cubic antiperovskite AsCa<sub>3</sub>N; PBE+D3; min. optical phonon freq. at Γ (imag. as negative) 91.02 cm-1
BiSbSe<sub>3</sub>, isolated sheet; SevenNet-l3i5 (machine-learned potential) (remark: without LO-TO splitting); top zone-centre optical mode 196 cm-1
CuH<sub>2</sub>NaO<sub>2</sub> (C2); PBE+D4; volume per atom 11 Å³/atom
MoS<sub>2</sub>Se<sub>2</sub>W, isolated sheet, +3.2% uniaxial strain along a shortest lattice vector; r2SCAN; strain-induced change in total energy 10.96 meV/atom; uniaxial stress as force per unit width (positive for tension) 3.594 N/m
Pd4Pt2Si3 (Amm2); PET-OMat-S (machine-learned potential); min. optical phonon freq. at Γ (imag. as negative) 48.32 cm-1
CuGaC2O6 (R-3); PBEsol; average electron effective mass 0.83 m_0
diantimony pentoxide (Sb<sub>2</sub>O<sub>5</sub>) (P2<sub>1</sub>/c), -1.6% biaxial strain in the (100) plane; r2SCAN; directional harmonic mean hole mass ⟨1/m<sub>h</sub>*⟩⁻¹ 1.286 m_0; strain-induced change in total energy 6.188 meV/atom; mean in-plane stress (negative in compression) -5.477 GPa
CuSb<sub>2</sub>Si (P4/mmm), at 2 GPa; PBE (remark: doubtful); mean magnitude of the group velocity on the Fermi surface 10.28 10⁵ m/s